Computed values

With Stillinger-Weber (force field), we obtain for ordered ZnSe₀.₅Te₀.₅ [P3m1, #156] a polycrystalline shear modulus in the Voigt-Reuss-Hill approximation of 29.33 GPa, an E_Hill of 77.53 GPa, an elastic stiffness constant C11 of 131.4 GPa, an elastic stiffness constant C12 of 62.17 GPa, an elastic stiffness constant C13 of 44.44 GPa and an elastic stiffness constant C33 of 98.53 GPa.

Calculations on HfTi₂O [Cmmm, #65] with PET-OMAD-S (machine-learned potential) yield a polycrystalline shear modulus in the Voigt-Reuss-Hill approximation of 77.22 GPa, an E_Hill of 195.0 GPa, a polycrystalline Poisson's ratio ν (Hill average) of 0.263, a vL (polycrystal) of 5.307 km s⁻¹, a polycrystalline shear wave velocity of 3.011 km s⁻¹ and a Debye temperature ΘD from the average sound velocity of 412.1 K.

With PET-OMAD-S (machine-learned potential), we obtain for nisbite (nickel diantimonide) a polycrystalline shear modulus in the Voigt-Reuss-Hill approximation of 34.04 GPa, an E_Hill of 90.88 GPa, a polycrystalline Poisson's ratio ν (Hill average) of 0.335, a vL (polycrystal) of 4.116 km s⁻¹, a polycrystalline shear wave velocity of 2.051 km s⁻¹ and a Debye temperature ΘD from the average sound velocity of 249.7 K.

Calculations on TiV2CN2 [I4mm] with PET-OMAD-S (machine-learned potential) yield a polycrystalline shear modulus in the Voigt-Reuss-Hill approximation of 167.7 GPa, an E_Hill of 417.5 GPa, an elastic stiffness constant C11 of 529.0 GPa, an elastic stiffness constant C12 of 224.7 GPa, an elastic stiffness constant C13 of 121.9 GPa and an elastic stiffness constant C33 of 475.3 GPa.

Calculations on Ga₅AlSb₆ [C222, #21] with GGA-PBEsol yield a polycrystalline shear modulus in the Voigt-Reuss-Hill approximation of 30.93 GPa, an E_Hill of 77.54 GPa, a polycrystalline Poisson's ratio ν (Hill average) of 0.253, a Vickers hardness (empirical model) of 4.671 GPa and a vL (polycrystal) of 4.185 km s⁻¹.

With MACE-MPA-0 (machine-learned potential), we obtain for RbLiZnO2 [P3m1] a polycrystalline shear modulus in the Voigt-Reuss-Hill approximation of 36.75 GPa, an E_Hill of 93.03 GPa, an elastic stiffness constant C11 of 115.9 GPa, an elastic stiffness constant C12 of 41.74 GPa, an elastic stiffness constant C13 of 34.10 GPa and an elastic stiffness constant C33 of 145.0 GPa.

With HSEsol, we obtain for yttrium indium oxide [R3c, #161] a polycrystalline shear modulus in the Voigt-Reuss-Hill approximation of 65.09 GPa, an E_Hill of 172.7 GPa, a maximum phonon frequency at Γ (simulation cell) of 618.1 cm⁻¹, an alloy formation enthalpy from the R3̄c parent compounds In₂O₃ and Y₂O₃ of 8.845 meV/atom, a polycrystalline Poisson's ratio ν (Hill average) of 0.327 and a vL (polycrystal) of 6.319 km s⁻¹.

Calculations on ordered AlAs₀.₄Sb₀.₆ [R3m, #160] with PET-OMAD-S (machine-learned potential) yield a polycrystalline shear modulus in the Voigt-Reuss-Hill approximation of 29.87 GPa, an E_Hill of 76.00 GPa, an elastic stiffness constant C11 of 100.3 GPa, an elastic stiffness constant C12 of 35.14 GPa, an elastic stiffness constant C13 of 29.98 GPa and an elastic stiffness constant C33 of 109.4 GPa.